[r²SCAN] TaHfC2 (R-3m), dilute-limit Mo incorporation: ΔH_sol(Mo) = 0.13 eV, solution energy of Mo referenced to its chemical potential at saturation = 0.45 eV, relaxation volume of the Mo solute = -1.4 Å3
[r²SCAN] Zr2HfN3 (P-3m1), dilute-limit Mo incorporation: ΔH_sol(Mo) = 0.24 eV, solution energy of Mo referenced to its chemical potential at saturation = 0.27 eV, relaxation volume of the Mo solute = -2.5 Å3
[r²SCAN] Ta5HfC6 (C2/m), dilute-limit Mo incorporation: ΔH_sol(Mo) = 0.19 eV, solution energy of Mo referenced to its chemical potential at saturation = 0.51 eV, relaxation volume of the Mo solute = -1.1 Å3
[r²SCAN] NbB3 (C2/c), dilute-limit Mo incorporation: ΔH_sol(Mo) = -1.12 eV, solution energy of Mo referenced to its chemical potential at saturation = 0.22 eV, relaxation volume of the Mo solute = -1.7 Å3
[r²SCAN] Ti5Si4 (Pnma), dilute Mo solute: ΔH_sol(Mo) = -0.82 eV, solution energy of Mo referenced to its chemical potential at saturation = -0.24 eV, relaxation volume of the Mo solute = -2.3 Å3
[r²SCAN] VB3 (C2/m), dilute Mo solute: ΔH_sol(Mo) = -1.27 eV, solution energy of Mo referenced to its chemical potential at saturation = 0.07 eV, relaxation volume of the Mo solute = 3.1 Å3
[r²SCAN] Ga3Co13 (Amm2), dilute-limit Mo incorporation: ΔH_sol(Mo) = 0.80 eV, solution energy of Mo referenced to its chemical potential at saturation = 0.92 eV, relaxation volume of the Mo solute = 3.2 Å3
[r²SCAN] rock-salt ZrN (Fm-3m), dilute Mo solute: ΔH_sol(Mo) = 0.48 eV, solution energy of Mo referenced to its chemical potential at saturation = 0.58 eV, relaxation volume of the Mo solute = -3.6 Å3
[r²SCAN] Nb8Ta (I4/mmm), dilute-limit Mo incorporation: ΔH_sol(Mo) = -0.26 eV, solution energy of Mo referenced to its chemical potential at saturation = 0.20 eV, relaxation volume of the Mo solute = -2.8 Å3
[r²SCAN] Hf4AlN3 (P63/mmc), dilute-limit Mo incorporation: ΔH_sol(Mo) = 1.16 eV, solution energy of Mo referenced to its chemical potential at saturation = 1.35 eV, relaxation volume of the Mo solute = 0.7 Å3
[r²SCAN] CoGe2 (Cmce), dilute-limit Mo incorporation: ΔH_sol(Mo) = -0.09 eV, solution energy of Mo referenced to its chemical potential at saturation = 0.34 eV, relaxation volume of the Mo solute = 0.6 Å3
[r²SCAN] Hf4ScN4 (I4/m), dilute-limit Mo incorporation: ΔH_sol(Mo) = 0.97 eV, solution energy of Mo referenced to its chemical potential at saturation = 1.12 eV, relaxation volume of the Mo solute = -4.6 Å3